Simulation summary

TiZnCd2In3 (space group C2/m); MACE-MPA-0 (machine-learned potential); polycrystalline shear modulus in the Voigt-Reuss-Hill approximation: 29.27 GPa; isotropic Young's modulus in the Voigt–Reuss–Hill (VRH) scheme: 74.92 GPa; polycrystalline Poisson's ratio ν (Hill average): 0.280; longitudinal sound speed in the polycrystalline material: 3.638 km s⁻¹; polycrystalline transverse sound velocity: 2.012 km s⁻¹; Debye temperature from elastic constants: 236.8 K
V5Pd (space group C2/m); PET-OMAD-S (machine-learned potential); polycrystalline shear modulus in the Voigt-Reuss-Hill approximation: 58.58 GPa; isotropic Young's modulus in the Voigt–Reuss–Hill (VRH) scheme: 159.2 GPa; polycrystalline Poisson's ratio ν (Hill average): 0.359; longitudinal sound speed in the polycrystalline material: 5.920 km s⁻¹; polycrystalline transverse sound velocity: 2.779 km s⁻¹; Debye temperature from elastic constants: 394.3 K
CoNi5Te8 (space group F-43m); SevenNet-l3i5 (machine-learned potential); polycrystalline shear modulus in the Voigt-Reuss-Hill approximation: 20.04 GPa; isotropic Young's modulus in the Voigt–Reuss–Hill (VRH) scheme: 55.97 GPa; single-crystal elastic constant C11: 123.9 GPa; single-crystal elastic constant C12: 73.47 GPa; single-crystal elastic constant C44: 17.19 GPa; polycrystalline Poisson's ratio ν (Hill average): 0.397
TaCo5Zn4 (space group P4/mmm); MACE-MPA-0 (machine-learned potential) (remark: doubtful: the cell is unstable against strain in DFT); polycrystalline shear modulus in the Voigt-Reuss-Hill approximation: 59.65 GPa; isotropic Young's modulus in the Voigt–Reuss–Hill (VRH) scheme: 159.6 GPa; single-crystal elastic constant C11: 189.0 GPa; single-crystal elastic constant C12: 146.5 GPa; single-crystal elastic constant C13: 146.7 GPa; single-crystal elastic constant C33: 223.0 GPa
Co4Fe (space group R-3m); EAM (force field); polycrystalline shear modulus in the Voigt-Reuss-Hill approximation: 52.62 GPa; isotropic Young's modulus in the Voigt–Reuss–Hill (VRH) scheme: 142.7 GPa; single-crystal elastic constant C11: 273.5 GPa; single-crystal elastic constant C12: 125.4 GPa; single-crystal elastic constant C13: 96.95 GPa; single-crystal elastic constant C33: 296.0 GPa
LiZrPt2 (space group P4/mmm); MACE-MPA-0 (machine-learned potential); polycrystalline shear modulus in the Voigt-Reuss-Hill approximation: 44.31 GPa; isotropic Young's modulus in the Voigt–Reuss–Hill (VRH) scheme: 120.8 GPa; single-crystal elastic constant C11: 167.0 GPa; single-crystal elastic constant C12: 135.0 GPa; single-crystal elastic constant C13: 113.6 GPa; single-crystal elastic constant C33: 282.2 GPa
HfCu4Cd (space group F-43m); MACE-MPA-0 (machine-learned potential); polycrystalline shear modulus in the Voigt-Reuss-Hill approximation: 52.91 GPa; isotropic Young's modulus in the Voigt–Reuss–Hill (VRH) scheme: 139.1 GPa; single-crystal elastic constant C11: 181.4 GPa; single-crystal elastic constant C12: 96.64 GPa; single-crystal elastic constant C44: 61.40 GPa; polycrystalline Poisson's ratio ν (Hill average): 0.314
NiAg3Cu4 (space group Pmm2); PET-OMat-S (machine-learned potential); polycrystalline shear modulus in the Voigt-Reuss-Hill approximation: 31.40 GPa; isotropic Young's modulus in the Voigt–Reuss–Hill (VRH) scheme: 86.76 GPa; polycrystalline Poisson's ratio ν (Hill average): 0.382; longitudinal sound speed in the polycrystalline material: 4.153 km s⁻¹; polycrystalline transverse sound velocity: 1.817 km s⁻¹; Debye temperature from elastic constants: 254.1 K
Mn4Pd3Ni (space group I4/mmm); PBEsol; polycrystalline shear modulus in the Voigt-Reuss-Hill approximation: 54.56 GPa; isotropic Young's modulus in the Voigt–Reuss–Hill (VRH) scheme: 146.7 GPa; single-crystal elastic constant C11: 226.8 GPa; single-crystal elastic constant C12: 86.47 GPa; single-crystal elastic constant C13: 151.4 GPa; single-crystal elastic constant C33: 188.1 GPa
TaMoSi3C5 (space group R3m); SevenNet-l3i5 (machine-learned potential); polycrystalline shear modulus in the Voigt-Reuss-Hill approximation: 71.05 GPa; isotropic Young's modulus in the Voigt–Reuss–Hill (VRH) scheme: 190.7 GPa; single-crystal elastic constant C11: 343.3 GPa; single-crystal elastic constant C12: 140.6 GPa; single-crystal elastic constant C13: 122.3 GPa; single-crystal elastic constant C33: 351.1 GPa
Sc4CAs2 (space group I4/mmm); PET-OMat-S (machine-learned potential); polycrystalline shear modulus in the Voigt-Reuss-Hill approximation: 47.55 GPa; isotropic Young's modulus in the Voigt–Reuss–Hill (VRH) scheme: 121.3 GPa; single-crystal elastic constant C11: 185.1 GPa; single-crystal elastic constant C12: 24.21 GPa; single-crystal elastic constant C13: 48.69 GPa; single-crystal elastic constant C33: 199.4 GPa
Ge6SnS3Se4 (space group Cm); MACE-MPA-0 (machine-learned potential); polycrystalline shear modulus in the Voigt-Reuss-Hill approximation: 15.46 GPa; isotropic Young's modulus in the Voigt–Reuss–Hill (VRH) scheme: 40.37 GPa; polycrystalline Poisson's ratio ν (Hill average): 0.306; longitudinal sound speed in the polycrystalline material: 3.345 km s⁻¹; polycrystalline transverse sound velocity: 1.769 km s⁻¹; Debye temperature from elastic constants: 206.4 K
Ta6MoW4Ir (space group Imm2); SevenNet-l3i5 (machine-learned potential); polycrystalline shear modulus in the Voigt-Reuss-Hill approximation: 56.30 GPa; isotropic Young's modulus in the Voigt–Reuss–Hill (VRH) scheme: 157.4 GPa; polycrystalline Poisson's ratio ν (Hill average): 0.398; longitudinal sound speed in the polycrystalline material: 4.386 km s⁻¹; polycrystalline transverse sound velocity: 1.807 km s⁻¹; Debye temperature from elastic constants: 237.1 K
W2CrMn (space group Fm-3m); SevenNet-l3i5 (machine-learned potential); polycrystalline shear modulus in the Voigt-Reuss-Hill approximation: 73.53 GPa; isotropic Young's modulus in the Voigt–Reuss–Hill (VRH) scheme: 201.7 GPa; single-crystal elastic constant C11: 307.2 GPa; single-crystal elastic constant C12: 239.4 GPa; single-crystal elastic constant C44: 122.6 GPa; polycrystalline Poisson's ratio ν (Hill average): 0.372
Ba6Cu5O15 (space group R32); SevenNet-0 (machine-learned potential); polycrystalline shear modulus in the Voigt-Reuss-Hill approximation: 16.01 GPa; isotropic Young's modulus in the Voigt–Reuss–Hill (VRH) scheme: 45.23 GPa; single-crystal elastic constant C11: 126.3 GPa; single-crystal elastic constant C12: 67.92 GPa; single-crystal elastic constant C13: 58.13 GPa; single-crystal elastic constant C33: 157.7 GPa
CuCoSn4 (space group I422); PET-OMat-S (machine-learned potential); polycrystalline shear modulus in the Voigt-Reuss-Hill approximation: 34.32 GPa; isotropic Young's modulus in the Voigt–Reuss–Hill (VRH) scheme: 88.33 GPa; single-crystal elastic constant C11: 121.7 GPa; single-crystal elastic constant C12: 32.87 GPa; single-crystal elastic constant C13: 45.92 GPa; single-crystal elastic constant C33: 130.8 GPa
Y2OsPt3Si4 (space group P-4m2); SevenNet-l3i5 (machine-learned potential); polycrystalline shear modulus in the Voigt-Reuss-Hill approximation: 42.74 GPa; isotropic Young's modulus in the Voigt–Reuss–Hill (VRH) scheme: 118.2 GPa; single-crystal elastic constant C11: 221.8 GPa; single-crystal elastic constant C12: 122.6 GPa; single-crystal elastic constant C13: 147.9 GPa; single-crystal elastic constant C33: 241.0 GPa
VNb5Sn2 (space group P-4m2); MACE-MPA-0 (machine-learned potential); polycrystalline shear modulus in the Voigt-Reuss-Hill approximation: 62.98 GPa; isotropic Young's modulus in the Voigt–Reuss–Hill (VRH) scheme: 163.6 GPa; single-crystal elastic constant C11: 223.7 GPa; single-crystal elastic constant C12: 94.30 GPa; single-crystal elastic constant C13: 80.49 GPa; single-crystal elastic constant C33: 259.8 GPa
Cs2NaInF6 double perovskite; r²SCAN; polycrystalline shear modulus in the Voigt-Reuss-Hill approximation: 21.81 GPa; isotropic Young's modulus in the Voigt–Reuss–Hill (VRH) scheme: 55.46 GPa; single-crystal elastic constant C11: 65.94 GPa; single-crystal elastic constant C12: 27.64 GPa; single-crystal elastic constant C44: 23.80 GPa
Ba2SrPbS4 (space group P2/m); r²SCAN; polycrystalline shear modulus in the Voigt-Reuss-Hill approximation: 28.10 GPa; isotropic Young's modulus in the Voigt–Reuss–Hill (VRH) scheme: 70.87 GPa; polycrystalline Poisson's ratio ν (Hill average): 0.261; longitudinal sound speed in the polycrystalline material: 4.247 km s⁻¹; polycrystalline transverse sound velocity: 2.414 km s⁻¹
Sn2SiGeO8 (space group I-4m2); SevenNet-l3i5+D3(BJ) (machine-learned potential); polycrystalline shear modulus in the Voigt-Reuss-Hill approximation: 83.56 GPa; isotropic Young's modulus in the Voigt–Reuss–Hill (VRH) scheme: 218.8 GPa; single-crystal elastic constant C11: 336.0 GPa; single-crystal elastic constant C12: 70.85 GPa; single-crystal elastic constant C13: 130.3 GPa; single-crystal elastic constant C33: 407.4 GPa
Pt5Pd (space group P4/mmm); EAM (force field); polycrystalline shear modulus in the Voigt-Reuss-Hill approximation: 63.38 GPa; isotropic Young's modulus in the Voigt–Reuss–Hill (VRH) scheme: 176.6 GPa; single-crystal elastic constant C11: 371.3 GPa; single-crystal elastic constant C12: 214.3 GPa; single-crystal elastic constant C13: 245.9 GPa; single-crystal elastic constant C33: 332.6 GPa
IrPd3 (space group Pm-3m); r²SCAN; polycrystalline shear modulus in the Voigt-Reuss-Hill approximation: 90.75 GPa; isotropic Young's modulus in the Voigt–Reuss–Hill (VRH) scheme: 240.8 GPa; single-crystal elastic constant C11: 313.0 GPa; single-crystal elastic constant C12: 191.4 GPa; single-crystal elastic constant C44: 118.7 GPa; polycrystalline Poisson's ratio ν (Hill average): 0.327
Pd7PbAs2 (space group I4/mmm); PET-OMat-S (machine-learned potential); polycrystalline shear modulus in the Voigt-Reuss-Hill approximation: 30.71 GPa; isotropic Young's modulus in the Voigt–Reuss–Hill (VRH) scheme: 85.24 GPa; polycrystalline Poisson's ratio ν (Hill average): 0.388; longitudinal sound speed in the polycrystalline material: 3.975 km s⁻¹; polycrystalline transverse sound velocity: 1.702 km s⁻¹; Debye temperature from elastic constants: 221.6 K